At the DD-r2SCAN level, the H-Li pair (Hᵢ–Li_{Zn}) in InGaZnO₄ (indium gallium zinc oxide) (space group P2/m, no. 10) (with its cations ordered, net spin 1 μB at charge +1 and 0 μB at charge 0) shows a mass-weighted structural difference ΔQ = (Σ m_i ΔR_i²)^½ between charge states +1 and 0 of 2.88 amu^½ Å and a largest atomic displacement between the +1 and 0 charge states of 0.16 Å.